Calculated properties

Within transition-state theory on rev-vdW-DF2//r2SCAN+rVV10 (no better than guessing on published processes), the initial uptake of trichloro(cyclopentadienyl)hafnium after the inhibitor bis(dimethylamino)dimethylsilane (100 Pa; a layer with a one-molecule gap in each cell wherever it stays) on clean (111) surface of copper in comparison with amorphous HfO<sub>2</sub> bearing 6.7 OH per square nanometer (precursor at 10 Pa) (remark: this method missed its lab check on sticking probabilities; first steps on ideal surfaces, not a film's selectivity; one patch of a glass that a learned potential made; the limits are for a further step that takes 1 s or no time; this approach missed its lab check on selectivity; uptake on HfO2 may be too high) is found to have a lower limit of log10 of the uptake rate on Cu(111) over that on HfO2 (150 °C) of -8.9, a lower limit of log10 of the uptake rate on Cu(111) over that on HfO2 (250 °C) of -9.3, a lower limit of log10 of the uptake rate on Cu(111) over that on HfO2 (350 °C) of -9.6, a upper limit of log10 of the uptake rate on Cu(111) over that on HfO2 (150 °C) of 0.6, a upper limit of log10 of the uptake rate on Cu(111) over that on HfO2 (250 °C) of 1.2 and a upper limit of log10 of the uptake rate on Cu(111) over that on HfO2 (350 °C) of 1.3.